Calculated properties

DFT (PBEsol) gives Pt4Pd4Ga in I4/mmm (on the lattice of Pt4Ni4Ga) a B0 of 449 GPa.
MACE-MPA-0 (machine-learned potential) predicts that Ti5Ge3Se in P63/mcm has a B0 of 155 GPa.
SevenNet-l3i5 (machine-learned potential) gives MgZn5Se4Te2 in P31m a B0 of 50 GPa.
DFT (PBEsol) gives MnAlPb in P4/nmm a B0 of 79 GPa.
HISS predicts that CsCl-type TiRu has a B0 of 256 GPa.
SevenNet-0+D3(BJ) (machine-learned potential) predicts that chromium dichloride in Cmc21 (remark: not the ground state) has a B0 of 15 GPa.
DFT (PBEsol) predicts that Rh4NiPtAl6 in C2/m has a B0 of 202 GPa.
GFN1-xTB (tight binding) gives SnSi5C6 in P-4m2 a B0 of 197 GPa.
EAM (force field) predicts that TaPd12 in Im-3 has a B0 of 177 GPa.
SevenNet-0 (machine-learned potential) gives PbCdTe2 in C2/m a B0 of 37 GPa.
r2SCAN meta-GGA predicts that Ta3Ge in I-4 (on the lattice of Ta3Si) has a B0 of 235 GPa.
HSE12s predicts that TaZnAl2 in P4/mmm has a B0 of 136 GPa.
PET-OMat-S (machine-learned potential) predicts that ordered Sr1.5Ca1.5Zn in P2/m has a B0 of 18 GPa.
HSE06 hybrid DFT predicts that Sc4RhAg3 in P4/mmm has a B0 of 95 GPa.
SevenNet-0 (machine-learned potential) predicts that NbRh2Cu3Al2 in P3m1 has a B0 of 174 GPa.
PET-OMat-S (machine-learned potential) predicts that Ba4PtLi in C2/m has a B0 of 9 GPa.